Crystal & Space group & System & Method & Density of states within about 0.4 eV of the Fermi energy [states/eV per atom] \\
\hline
tetragonal La2Rh4AlGe3 & P-4m2 & neutral rhodium vacancy (VRh) (site 1 of 3), 30-atom cell & r2SCAN meta-GGA & 0.592 \\
monoclinic Sc3IrGa3 & C2/m & substitutional tin on the gallium site (SnGa) (next to 1 Ga and 3 Ir), 1 in 18 & HSE06 hybrid DFT & 0.449 \\